Simulation summary

Crystal & Space group & Method & Result \\
\hline
C7H8S3 & P212121 & hybrid DFT (HSE06) & calculated band gap 4.42 eV \\
Cu6InO8Cl & Fm-3m & DFT (r2SCAN) & plasma frequency 1.40 eV; rms Fermi velocity 2.62 ×10⁵ m/s; resistivity times mean free path 69.2 ×10⁻¹⁶ Ω m²; spin polarisation of current 99 % \\
Ag2 Cl6 Rb1 Y1 & R3 & r2SCAN+rVV10 & band centre from the valence band top (filled shells, Cl 3p) -2.89 eV \\
Mg2 Pd1 Pt6 & P4$_{2}$/mnm & DFT (r2SCAN) & mean Bader charge (Mg) 1.65 e; mean Bader charge (Pd) -0.32 e; mean Bader charge (Pt) -0.50 e \\
Bi1 Cu1 F5 & C2/c & DFT (r2SCAN) & gap slope with pressure -46.0 meV/GPa; calculated gap slope with log volume 3.19 eV; calculated least direct gap slope with log volume 3.15 eV; log moment slope with log volume 0.10; hydrostatic bulk modulus 69.4 GPa \\
C$_{12}$H$_{10}$O$_{2}$S$_{2}$ & P2$_{1}$/c & r2SCAN+rVV10 & field gradient Vzz (O) -17.4 ×10²¹ V/m²; field gradient's asymmetry (O) 0.19; quadrupole coupling size (O) 10.8 MHz; highest NQR line (O) 3.21 MHz; field gradient Vzz (S) 15.3 ×10²¹ V/m²; field gradient's asymmetry (S) 0.34 \\
Bi1 Cl1 Te1 & P3m1 & r2SCAN shifted to the HSE06 gap + SOC & refractive index at 589 nm (across c) 3.62; refractive index at 589 nm (along c) 3.20 \\
Ca1 Pt2 Sr1 Zn1 & Imm2 & DFT (r2SCAN) & mean Bader charge (Sr) 1.32 e; mean Bader charge (Ca) 1.38 e; mean Bader charge (Pt) -1.39 e; mean Bader charge (Zn) 0.07 e \\
Mn1 Nb5 W4 & P4/mmm & DFT (r2SCAN) & net magnetic moment 0.09 μB per atom \\
Au5 Cu1 Pd1 & Cmmm & DFT (r2SCAN) & mean Bader charge (Pd) 0.07 e; mean Bader charge (Cu) 0.44 e; mean Bader charge (Au) -0.10 e \\
O3 Pt1 Sr1 & Cmcm & r2SCAN + SOC & valence spin splitting 0.00 meV; valence spin splitting coefficient α 0.00 eV Å; conduction spin splitting 0.00 meV; conduction spin splitting coefficient α 0.00 eV Å \\
Ba2 Ce1 Na1 S4 & P2/m & r2SCAN+rVV10 & magnetisation 0.051 T \\
C1 Ga1 Ti1 V1 & P-6m2 & DFT (r2SCAN) & volume 12.6 Å³ per atom \\
Ba3 Pd1 Zn3 & C2/m & DFT (r2SCAN) & plasma frequency 2.30 eV; rms Fermi velocity 3.15 ×10⁵ m/s; resistivity times mean free path 31.9 ×10⁻¹⁶ Ω m²; lowest plasma frequency 1.89 eV; highest plasma frequency 2.77 eV; resistivity times mean free path along best axis 23.1 ×10⁻¹⁶ Ω m² \\
Co1 K4 O8 P2 & C2/m & r2SCAN+U & hole mass (at 3° from c) 3.2 m_e; hole mass (along b) 6.5 m_e; hole mass (at 3° from the normal to the bc plane) 26 m_e \\
CrV2O5 & Cc & r2SCAN+U & gap slope with pressure -6.9 meV/GPa; calculated gap slope with log volume 1.48 eV; calculated least direct gap slope with log volume 1.42 eV; log moment slope with log volume 0.22; hydrostatic bulk modulus 214 GPa \\